Calculated properties

Within GGA-PBEsol, SnCa₂Te₃ (P3̄m1, trigonal) is found to have a stiffness matrix element C13 of 31.73 GPa, a stiffness matrix element C33 of 66.21 GPa, a stiffness matrix element C44 of 36.43 GPa, an isotropic Poisson ratio (VRH) of 0.254, a longitudinal wave velocity of the polycrystalline aggregate of 3.832 km/s and a v_t (polycrystal) of 2.202 km/s.